Calculated properties

## quartz (SiO₂) (space group P3₂21, trigonal), P(Si)
HSE06 results
closest phosphorus–oxygen distance, charge state +1: 1.52 Å
off-center displacement of P (charge state +1): 0.05 Å
closest phosphorus–oxygen distance, charge state -1: 1.59 Å
off-center displacement of P (charge state -1): 0.23 Å

## triclinic ordered Hf₀.₅Zr₀.₅O₂ (space group P1̄, triclinic), P(Hf), alloy with an ordered atomic arrangement
HSE06 results
closest phosphorus–oxygen distance, charge state +1: 1.52 Å
off-center displacement of P (charge state +1): 0.68 Å
closest phosphorus–oxygen distance, charge state -1: 1.63 Å
off-center displacement of P (charge state -1): 0.60 Å

## rutile TiO₂, P(Ti)
DD-RSH-CAM results
closest phosphorus–oxygen distance, charge state +1: 1.71 Å
off-center displacement of P (charge state +1): 0.00 Å
closest phosphorus–oxygen distance, charge state 0: 1.69 Å
off-center displacement of P (charge state 0): 0.06 Å

## monoclinic HfO₂, P(O), at the 4e position, surrounded by 3 hafnium and 1 oxygen atoms averaging 2.19 Å away
r2SCAN results
closest phosphorus–oxygen distance, charge state +5: 1.58 Å
off-center displacement of P (charge state +5): 1.34 Å
closest phosphorus–oxygen distance, charge state +3: 1.66 Å
off-center displacement of P (charge state +3): 1.33 Å
closest phosphorus–oxygen distance, charge state +1: 1.79 Å
off-center displacement of P (charge state +1): 1.33 Å

## rhombohedral ordered PbZr₀.₅Ti₀.₅O₃ (space group R3m, rhombohedral), P(O), 9b site bonded to 1 Zr, 1 Ti and 1 Pb, average bond length 2.19 Å
r2SCAN results
closest phosphorus–oxygen distance, charge state +5: 1.56 Å
off-center displacement of P (charge state +5): 1.96 Å
closest phosphorus–oxygen distance, charge state +3: 1.62 Å
off-center displacement of P (charge state +3): 1.04 Å
closest phosphorus–titanium distance, charge state -1: 2.30 Å
off-center displacement of P (charge state -1): 0.30 Å